Simulation summary

1. Rb2TiAt6 (Fm-3m): hybrid DFT (HSE06) computed VBM–CBM gap 1.40 eV
2. Au7GaGe2 (Cmmm): DFT (r2SCAN) real dielectric function ε1(633 nm) -8.0, ε2 at 633 nm 24
3. CsTlPbBr6 (P312): r²SCAN+rVV10 electron mass m* in the basal (ab) plane 1.5 m0, me* along c 1.1 m0
4. Sr2AgBiS4 (P2/m): r²SCAN+rVV10 shifted to the HSE06 gap computed absorption edge offset above Eg 0.49 eV, direct absorption onset at α = 10 μm⁻¹ 3.33 eV, direct absorption coefficient at 589 nm 0.53 per μm, limiting efficiency of a 0.5-micrometre-thick solar cell based on the direct absorption spectrum 15.7 %